terbium aluminum boride (TbAlB4) (Pbam) | r²SCAN | plasma energy in r2SCAN: 4.08 eV | resistivity at 300 K of a square wire 8 nm wide in r2SCAN: 18.3 μΩ cm | phonon-limited resistivity at 77 K by Ziman's formula in r2SCAN: 0.71 μΩ cm | Drude lifetime of the electrons at 300 K in r2SCAN: 24.4 fs | rise of the phonon-limited resistivity with temperature at 300 K: 0.533 % per K | ratio of the highest to the lowest resistivity by direction in r2SCAN: 2.53
GaAl(H2S)BrCl5·H2O (P1), gap: G0W0 | the Bethe-Salpeter equation (on r2SCAN's bands) | binding energy of the lowest singlet exciton by the Bethe-Salpeter equation: 2.087 eV | height of the first bright exciton above the lowest singlet: 810 meV | separation of the lowest singlet from the first that isn't dark: 0.000 meV | total oscillator strength of the first bright exciton: 0.59 per nm³ | best-polarised oscillator strength of the first bright exciton: 1.8 per nm³ | height of the lowest singlet exciton above the lowest triplet: 360.8 meV
MoRuGe (F-43m) | r2SCAN+rVV10 | formation energy: -0.14 eV/atom
scheelite-type strontium molybdate(VI) (I41/a) | r²SCAN | formation energy: -2.77 eV/atom; vs experimental value: formation enthalpy -370.3 kcal/mol, or -2.676 eV/atom (298 K)
BaSiC (P2), (100) surface plane | r²SCAN | surface energy: 0.41 J/m2
Zr6NbS8 (P-6m2) | r²SCAN | density: 5.35 g/cm³ | cohesive energy: 5.98 eV/atom | states at Fermi level: 0.312 per eV per atom
hafnium titanium beryllium antimonide (Hf3Ti2BeSb3) (P63/mcm), no spin | r2SCAN+rVV10 | volume: 18.4 Å³/atom
KNaLaAg(BO3)2 (P21/c) | HSE | volume: 14.2 Å³/atom
wurtzite GaSb (P63mc) | HSE | net magnetic moment: 0.00 μB/atom
Be10O7N2 (R3m) | r²SCAN | energy above competing phases: 33 meV/atom | cohesive energy: 6.03 eV/atom
scandium aluminum boride (ScAlB4) (P6/mmm) | r²SCAN | bulk modulus: 200 GPa
Be6Si5O12 (I-43m) | GGA-PBEsol | bulk modulus: 166 GPa